According to HSE06 ΔSCF on r²SCAN+rVV10 geometries, a surface Hf atom (bonded to 6 O; 0.8 Å below the adsorbate-free surface's top heavy atom) beside intact adsorbed Si2H6 on clean monoclinic HfO₂(001) surface (at a coverage of 0.95/nm²) (remark: its lab check passed, but had no case like this; the surface is metastable, as it has a lower form; its calibration, in a metal, may not carry over; at best metastable, as a reacted form is lower; a bond of the surface opens; less sure for a transition metal in a compound) has a core-level Hf 4f7/2 binding energy (from the vacuum level of the adsorbate-free surface, calibrated to one measured line) of 22.21 eV.